Q: What does LAK on r2SCAN geometries give for an In atom (bonded to 5 O at 2.09 to 2.17 Å) in amorphous indium gallium zinc oxide with an atomic ratio of In:Ga:Zn = 3:2:1 (no defects, quench #7) (remark: such values missed their lab check, which had only other elements; a learned potential made the glass)?
A: The indium-115 quadrupolar coupling C_Q is 286 MHz.